First-principles data

Task: estimate the HSE06 on r2SCAN geometries result for a Ga atom (bonded to 4 O; 3.82 Å from the defect) at an O vacancy with one H 2.3 Å away (charge -1; as H on metal; the missing O was bonded to 4 In; the metals nearest to the vacant site are Ga at 1.6 Å, In at 2.2 Å, In at 2.3 Å, In at 2.6 Å and In at 3.7 Å) in amorphous oxide of In and Ga in the atomic ratio 3:1 (remark: such values missed their lab check; a learned potential made the glass; it may ionize in a larger cell; metals trap two of the electrons, and in HSE06 such forms are almost never as stable as charge +1).
Answer: C_Q(⁷¹Ga) 26.0 MHz